Within RPBE on rescaled r2SCAN geometries, interstitial H paired with Ti substituting for Rh in Rh [Fm-3m] (108-site supercell, 4.27 Å apart, sharing 1 host neighbour, H beside 6 Rh) (remark: not checked against measurements) is found to have a pair binding energy (positive when binding is favorable) of 0.017 eV.

Within PBEsol on HSE06 geometries, a Ca substitutional on Y (Ca_Y) in cubic Y2O3 [Ia-3] (charge 0, spin 1/2, on the Y site with 6 O at a mean 2.28 Å, about C1 symmetry, nucleus: Ca with 6 O at 2.29 to 2.52 Å, part of the defect, 2.52 Å from the atom with the most spin) (remark: a lower, rearranged state exists; the isotropic part lacks core polarization) is found to have a ⁴³Ca Fermi contact coupling of 1.18 MHz and an anisotropic ⁴³Ca hyperfine constant b (A∥ = a + 2b) of -0.50 MHz.

aqueous-phase scission of the silicon–nitrogen bond in Si(NH2)3-NHBH2 (a molecular model for SiBN) by HF (3 further explicit waters, etchant at 1 mol/L, associative path) was studied in r2SCAN-D4/SMD//B3LYP-D4 (remark: this method missed its lab check; probably overstates the barrier, as another protonated group would leave first; ωB97M-V's Si-N barriers are far below those from measured etch rates), where its ΔG‡(25 °C, largest rise from reactants or any earlier minimum) equals 85.6 kJ mol⁻¹.

Within r2SCAN, an O atom (bonded to 2 In and 1 Ga; to 2 In and 2 Ga without the defect; 1.82 Å from the defect) at an O vacancy with one H 3.0 Å away (charge +1; as H on metal; the missing O was bonded to 2 In and 2 Ga; the metals nearest to the vacant site are In at 2.2 Å, Ga at 2.4 Å, Ga at 2.4 Å, In at 2.8 Å and Ga at 3.4 Å) in In-Ga-O in the amorphous phase (In:Ga at. ratio 1:1) (remark: not checked against measurements; a learned potential made the glass; without the cell's charged background, about 0.2 eV higher per unit of positive charge; with the core hole its sign may differ) is found to have an O 1s binding energy shift in the initial-state approximation, relative to the O mean in the pristine film of 0.52 eV and an initial-state contribution to the O 1s binding energy shift, referenced to the same atom with no defect present of -0.04 eV.